First-principles data

* MnBe3 (111) surface in Pm-3m, #221, film thickness 11.2 Å: r²SCAN (remark: doubtful: it includes the strain energy of another functional's geometry) E_surf 2.78 J/m2
* Hf3P2 (010) surface in Pnma, #62, film thickness 5.3 Å: PBEsol E_surf 2.28 J/m2
* NbSi3C4 (11-20) surface in P3m1, #156, film thickness 7.8 Å: MACE-MPA-0 (machine-learned potential) E_surf 2.13 J/m2
* AlBN2 (010) surface in Cm, #8, film thickness 6.7 Å: PBE E_surf 1.95 J/m2
* β-MoSi2 (11-20) surface in P6_222, #180, film thickness 6.1 Å: r²SCAN E_surf 2.24 J/m2
* Al5P4As (100) surface in I-4, #82, film thickness 4.4 Å: PET-OMAD-S+D3(BJ) (machine-learned potential) E_surf 1.47 J/m2
* alpha-Fe (001) surface, film thickness 8.4 Å: optB88-vdW (remark: doubtful: it includes the strain energy of another functional's geometry) E_surf 2.84 J/m2 [experiment: Fe (bcc, Im-3m): mean surface energy 2.1 J/m²]
* hexagonal LiIO3 (10-10) surface, film thickness 4.7 Å: MACE-MPA-0 (machine-learned potential) E_surf 0.11 J/m2
* β-TaNO in P21/c, (010) surface, 5.1 Å film: PBE E_surf 2.88 J/m2
* NiCoGeSi (100) surface in P2_1, #4, film thickness 9.1 Å: MACE-MPA-0 (machine-learned potential) E_surf 1.02 J/m2
* AgYF4 (11-20) surface in R-3m, #166, film thickness 7.9 Å: PBE E_surf 0.38 J/m2
* Ga5AsSb4 (100) surface in I-4, #82, film thickness 9.5 Å: PBEsol E_surf 0.72 J/m2
* ZrHfO4 (010) surface in Cmmm, #65, film thickness 6.9 Å: PBEsol E_surf 0.91 J/m2
* α-PtTi (001) surface, film thickness 9.6 Å: PBEsol E_surf 2.00 J/m2
* CdZn3O4 in P3m1, (11-20) surface, 6.7 Å film: PBE E_surf 0.70 J/m2
* η-AuSn4 in Ccce, (001) surface, 10.0 Å film: SevenNet-l3i5 (machine-learned potential) E_surf 0.29 J/m2
* NdLaO3 (11-20) surface in P3m1, #156, film thickness 3.8 Å: MACE-MPA-0 (machine-learned potential) E_surf 0.95 J/m2
* TaAs2 (001) surface in C2/m, #12, film thickness 13.5 Å: PET-OMAD-S (machine-learned potential) E_surf 1.96 J/m2
* cubic Ag2O (111) surface, film thickness 8.3 Å: SevenNet-l3i5 (machine-learned potential) E_surf 0.44 J/m2
* NaCl-type InTe (001) surface, film thickness 12.6 Å: PBE E_surf 0.15 J/m2
* Ca3SSe2 (11-20) surface in P-6m2, #187, film thickness 4.1 Å: PET-OMat-S (machine-learned potential) E_surf 0.54 J/m2
* LiNa5C6 (010) surface in Imm2, #44, film thickness 18.2 Å: r²SCAN E_surf 0.45 J/m2
* VGaC2 (11-20) surface in P6_3mc, #186, film thickness 8.2 Å: WC (remark: doubtful: it includes the strain energy of another functional's geometry) E_surf 2.06 J/m2
* InCuTe2 (010) surface in C2/m, #12, film thickness 4.1 Å: PET-OMAD-S (machine-learned potential) E_surf 0.29 J/m2
* Al2Cu3 (001) surface in C2/m, #12, film thickness 4.3 Å: PBE E_surf 1.40 J/m2
* ZnHg4Se5 (11-20) surface in R3m, #160, film thickness 6.4 Å: PET-OMat-S (machine-learned potential) E_surf 0.16 J/m2
* BiSI in Pnma, (010) surface, 8.3 Å film: PET-OMat-S+D3(BJ) (machine-learned potential) E_surf 0.44 J/m2
* L11 CuNi (10-10) surface, film thickness 4.2 Å: EAM (force field) E_surf 1.82 J/m2
* GaIn2P3 (010) surface in Imm2, #44, film thickness 18.2 Å: PBEsol E_surf 0.72 J/m2
* CoAg in P-6m2, (11-20) surface, 6.8 Å film: PET-OMat-S (machine-learned potential) E_surf 0.95 J/m2
* Pb2SSe in R-3m, (11-20) surface, 6.5 Å film: revPBE (remark: doubtful: it includes the strain energy of another functional's geometry) E_surf 0.43 J/m2
* AuScGe (11-20) surface in P6_3mc, #186, film thickness 6.5 Å: PBEsol (remark: doubtful: it includes the strain energy of another functional's geometry) E_surf 1.52 J/m2